With r²SCAN, we obtain for Sr2Mn2Co4Ni4Be3Si3As4 in I4/mmm a formation energy of -0.6 eV/atom.
Calculations on B2 VRu in Pm-3m with r²SCAN yield a largest atomic moment of 0.93 μB, a magnetisation of 0.35 T, a size of the spin polarisation at Fermi level of 70 % and a lead of parallel spins over the best other order of 43 meV per magnetic atom.